{"compound": "the 180° domain wall on (110) in tetragonal BaTiO3", "system": "at -3% biaxial strain across the polar axis", "method": "r²SCAN+rVV10", "⟨d(Ba)⟩ in the domain interior [Å]": 2.831, "⟨d(Ti)⟩ in the domain interior [Å]": 1.913, "avg. Ba bond length, DW region [Å]": 2.830, "avg. Ti bond length, DW region [Å]": 1.913, "average Ba bond length at the saddle point of domain-wall motion [Å]": 2.829, "average Ti bond length at the saddle point of domain-wall motion [Å]": 1.944}